Compound, Space group, observed, Functional, Result
RbMgHgBr5, C2/c, -, r2SCAN+rVV10, formation energy per atom -1.32 eV/atom
Y2P, R-3m, -, r2SCAN+rVV10, B0 58 GPa
AgGa3Al2, C2/m, -, r2SCAN meta-GGA, interband imaginary permittivity ε″ at 3 eV 8.1; interband imaginary permittivity ε″ at 5 eV 1.9
La6Rh3Pt, P21/m, -, r2SCAN meta-GGA, La 5d partial density of states at the Fermi level per eV per La atom 0.79; La 4f partial density of states at the Fermi level per eV per La atom 0.074; Rh 4d partial density of states at the Fermi level per eV per Rh atom 0.14; Pt 5d partial density of states at the Fermi level per eV per Pt atom 0.10
C13H22O, P21, -, HSE06 hybrid DFT, calculated band gap Eg 5.34 eV
Sc2Pt3Al5, Cmc21, -, r2SCAN meta-GGA, ⟨q_Bader⟩(Sc) 1.60 e; ⟨q_Bader⟩(Pt) -3.77 e; ⟨q_Bader⟩(Al) 1.63 e
FePt2Be, P4/mmm, -, r2SCAN meta-GGA, Pt–Be nearest-neighbor distance 2.43 Å; Fe–Pt nearest-neighbor distance 2.70 Å
KNaTiS3, Cmcm, -, r2SCAN+rVV10, modulus of the sodium nuclear quadrupole coupling e²Qq/h 0.845 MHz; highest nuclear quadrupole resonance frequency of sodium 0.473 MHz; titanium electric field gradient (Vzz) 1.01 ×10²¹ V/m²; EFG asymmetry (Ti) 0.71; modulus of the titanium nuclear quadrupole coupling e²Qq/h 6.05 MHz; highest nuclear quadrupole resonance frequency of titanium 1.23 MHz
Rb3BS3, P21/c, -, r2SCAN+rVV10, single-crystal elastic constant C44 10.0 GPa; single-crystal elastic constant C55 9.5 GPa; single-crystal elastic constant C66 9.2 GPa; single-crystal elastic constant C15 3.2 GPa; single-crystal elastic constant C25 6.3 GPa; single-crystal elastic constant C35 -2.0 GPa
Y2ZrRh2, Immm, -, r2SCAN meta-GGA, calculated band gap Eg 0.00 eV
Re4Si7, Cm, "ReSi1.75 (alloy, triclinic, P1): smallest direct gap 0.36 eV (298 K, optical measurements), band gap 0.15 eV (298 K, indirect, optical measurements)", HSE06 hybrid DFT, calculated direct band gap 0.76 eV; calculated energy gap including spin-orbit interaction 0.41 eV; calculated direct band gap with SOC 0.71 eV
La2RhPd, P21/m, -, r2SCAN meta-GGA, Pd 4d orbital occupancy per atom 9.2; occupied Pd 4d band centre relative to EF -3.44 eV